Simulation summary

| Crystal | Space group | System | Theory | Remark | Static dielectric constant ε_0 | experiment |
|---|---|---|---|---|---|---|
| Zn3InAlS6 | R3 | - | r2SCAN | - | 8.6 | - |
| PbH2CdO2Cl2 | P3m1, no. 156 | - | PBEsol | - | 13.4 | - |
| ordered Cd0.75Zn0.25Se | R3m, no. 160 | - | r2SCAN | doubtful | 10.2 | - |
| SrB2PtO6 | R-3, no. 148 | (11-20) biaxial strain, ε = +3% | r2SCAN | - | 8.8 | - |
| Zn3CdSSe2Te | P1, no. 1 | - | PBEsol | doubtful | 10.9 | - |
| KAuC2 | P4/mmm, no. 123 | - | PBEsol | - | 8.1 | - |
| KAlTe2 | I-42d, no. 122 | - | r2SCAN | - | 10.1 | - |
| CsAg2RhF6 | R-3, no. 148 | -0.8% [11-20] uniaxial strain | PBEsol | - | 7.0 | - |
| Sr2Ca2AsS2Cl | Imm2 | - | r2SCAN | - | 12.9 | - |
| FrAu2CuSe2 | C2/m, no. 12 | -2% [010] uniaxial strain | r2SCAN | - | 7.4 | - |
| β-germanium(IV) nitride | - | - | PBEsol | - | 10.2 | Ge3N4 (amorphous): static permittivity = 8 (CVD film) |
| In3GaAlP5 | Cm, no. 8 | at p = 6 GPa | r2SCAN | - | 11.0 | - |
| ordered Cd0.25Zn0.75S | R3m, no. 160 | at p = 1.5 GPa | r2SCAN | - | 8.5 | - |
| RbBrCl2 | P6_3/mmc, no. 194 | - | PBEsol | - | 5.7 | - |
| InCl (indium(I) chloride) | Cmcm, no. 63 | (001) biaxial strain, ε = +1.5% | PBEsol | doubtful: two programs disagree under PBEsol | 44.4 | - |
| Cs2AuScH6 | Cm, no. 8 | - | PBEsol | - | 7.6 | - |
| MgAg2TiS4 | I-4, no. 82 | - | r2SCAN+D3(BJ)-ATM | - | 9.6 | - |
| Be2Mg2STe3 | Pmm2, no. 25 | - | BLYP+D4 | - | 9.8 | - |
| Al3PAs2 | Imm2 | - | PBEsol | - | 11.2 | - |
| ramsdellite titania | Pnma, no. 62 | - | r2SCAN | doubtful: two programs disagree under PBEsol | 53.5 | TiO2 (rutile, P42/mnm): static permittivity = 100 (ceramic) |
| Mg2SeTe | R-3m | - | PBEsol | - | 20.5 | - |
| RaB2H6 | R3m, no. 160 | - | r2SCAN | - | 7.7 | - |
| KHI2 | I4/mcm, no. 140 | - | r2SCAN | - | 9.8 | - |
| K3Bi3TeS2Se3 | Cm, no. 8 | - | PBEsol | doubtful | 34.0 | - |